Simulation summary

## Au2Cs4O [No. 12]
r2SCAN meta-GGA results
theoretical Eg^dir: 1.15 eV
theoretical band gap with SOC: 0.94 eV